InGaZnO4 (space group P2/m), Zn-site Li, Ga and Zn ordered in rows, charge +1, spin 1, about C1 symmetry, nucleus: Ga with 5 O at 1.85 to 2.10 Å, 1.98 Å from the atom with the most spin, mean of 2 alike by r²SCAN on HSE06 geometries (remark: the isotropic part lacks core polarization; in a test radical the isotropic part was over 25% off the all-electron value) -> A_iso(⁶⁹Ga) -29.5 MHz, axial hyperfine coupling constant b of ⁶⁹Ga (with A∥ = a + 2b) -0.56 MHz
model SiOCH: methylated a-SiO2, 2.8 Si-CH3 nm⁻², 1.4 OH nm⁻², reaction O-H* + PCl3 → O-PCl2* + HCl, 1.45 nm² periodic slab, gas held at 10 Pa by transition-state theory on HSE06-D3(BJ)//r²SCAN+rVV10 (remark: r2SCAN+rVV10 missed its lab check on sticking probabilities; one patch of a glass that a learned potential made; the slab may have a lower form) -> Arrhenius activation energy at 250 °C, relative to the adsorbed state 1.55 eV, decadic logarithm of the rate coefficient in s⁻¹ for reaction out of the adsorbed state at 250 °C -3.3, log10 of the reverse rate constant in s⁻¹ at 250 °C -4.6, log10 of the reactive sticking coefficient at 250 °C -14.2